{"compound": "ordered AlAs0.5Sb0.5", "space_group": "R3m, No. 160", "method": "PBE", "hole mass (harmonic mean over directions) [m_e]": 0.178, "shear modulus (Hill average) [GPa]": 33.09, "Young's modulus (Hill average) [GPa]": 82.99, "elastic constant C11 [GPa]": 104.8, "elastic constant C12 [GPa]": 33.33}
{"compound": "AlInMgO4", "space_group": "R3m, No. 160", "system": "-1% [1-100] uniaxial strain", "method": "r2SCAN", "remark": "doubtful", "hole mass (harmonic mean over directions) [m_e]": 2.615}
{"compound": "ordered In1.5Al0.5O3", "space_group": "R3, No. 146", "method": "LDA", "remark": "doubtful", "hole mass (harmonic mean over directions) [m_e]": 2.295}
{"compound": "ordered CdS0.6Se0.4", "space_group": "R3m, No. 160", "system": "ε_biax = -1% in the (11-20) plane", "method": "PBEsol", "hole mass (harmonic mean over directions) [m_e]": 0.228, "energy relative to the unstrained cell [meV/atom]": 1.224, "mean in-plane stress, positive in tension [GPa]": -0.741}
{"compound": "ordered Ge1.5Si1.5N4", "space_group": "Pm, No. 6", "system": "shear strain of +3% between the [100] and [010] directions", "method": "PBE", "hole mass (harmonic mean over directions) [m_e]": 1.200, "energy relative to the unstrained cell [meV/atom]": 2.562, "shear stress [GPa]": 2.333}
{"compound": "ordered Mg0.4Cd0.2Zn0.4O", "space_group": "R3m, No. 160", "system": "-3% [0001] uniaxial strain", "method": "r2SCAN", "hole mass (harmonic mean over directions) [m_e]": 0.895, "energy relative to the unstrained cell [meV/atom]": 6.635, "uniaxial stress, positive in tension [GPa]": -5.308}
{"compound": "MgCdHgS3", "space_group": "P3m1", "method": "PBEsol", "hole mass (harmonic mean over directions) [m_e]": 0.257, "shear modulus (Hill average) [GPa]": 17.01, "Young's modulus (Hill average) [GPa]": 46.61, "elastic constant C11 [GPa]": 89.50, "elastic constant C12 [GPa]": 49.35}
{"compound": "Ba2O9SrTi3", "space_group": "Cmmm, No. 65", "system": "+1.6% [100] uniaxial strain", "method": "r2SCAN", "hole mass (harmonic mean over directions) [m_e]": 1.243, "energy relative to the unstrained cell [meV/atom]": 2.758, "uniaxial stress, positive in tension [GPa]": 4.642}
{"compound": "Li2PbO3", "space_group": "Cmc21", "method": "LDA", "hole mass (harmonic mean over directions) [m_e]": 1.564}
{"compound": "CdZn3S4", "space_group": "P3m1", "system": "+6.75% shear strain between [0001] and [11-20]", "method": "PBE", "hole mass (harmonic mean over directions) [m_e]": 0.537, "energy relative to the unstrained cell [meV/atom]": 7.018, "shear stress [GPa]": 1.540}
{"compound": "HfO8Si2Sn", "space_group": "Pmmm, No. 47", "method": "PBEsol", "hole mass (harmonic mean over directions) [m_e]": 1.499}
{"compound": "Ge6SeTe5", "space_group": "Cm, No. 8", "system": "ε_biax = -1% in the (001) plane", "method": "PBEsol", "remark": "doubtful", "hole mass (harmonic mean over directions) [m_e]": 0.065}
{"compound": "GaLa2O6Sc", "space_group": "P4/mmm, No. 123", "method": "PBE", "remark": "doubtful", "hole mass (harmonic mean over directions) [m_e]": 1.057}
{"compound": "InLi2O4Sc", "space_group": "P-3m1, No. 164", "method": "PBE", "remark": "doubtful", "hole mass (harmonic mean over directions) [m_e]": 1.523}
{"compound": "ClNTl2", "space_group": "Pmn21, No. 31", "method": "LDA", "remark": "doubtful", "hole mass (harmonic mean over directions) [m_e]": 0.793}
{"compound": "monoclinic GaAlO3", "space_group": "C2/m", "system": "-1.6% uniaxial strain along [100]", "method": "PBEsol", "hole mass (harmonic mean over directions) [m_e]": 3.498, "energy relative to the unstrained cell [meV/atom]": 1.301, "uniaxial stress, positive in tension [GPa]": -2.514}